compound	symmetry	system	method	formation energy [eV]
monoclinic Ta₃Ge₅Si	C2	neutral Ge vacancy (next to 5 Ge and 5 Ta), supercell size: 27 atoms, reference: pure elements	PET-OMat-S (machine-learned potential)	1.0